- C8H6Te2 (P2_1/c): SOGGA11 (remark: doubtful) electron effective mass m* 2.87 mₑ
- C18H12N4 (P-1), at 0.5 GPa: SCC-DFTB+LJ (tight binding) (remark: doubtful) electron effective mass m* 3.94 mₑ
- Ac2O3 (P-3m1), -1% equibiaxial strain in (0001): OFR2 electron effective mass m* 0.32 mₑ
- Ba2MgHgO4 (P2/m): LDA+U electron effective mass m* 0.59 mₑ